Calculated properties

At the a symmetry test for piezoelectricity level, Gd2MoO6 in C2/c, #15 shows a largest coupling of a longitudinal thickness vibration of 0.0 %, a largest longitudinal piezoelectric strain coefficient of 0.0 pC/N, a size of the longitudinal piezoelectric coefficient d along c of 0.0 pC/N, a largest longitudinal piezoelectric stress coefficient of 0.00 C/m², a largest transverse coefficient e31,f of a clamped film of 0.00 C/m² and a largest longitudinal piezoelectric voltage coefficient of 0.0 mV m/N.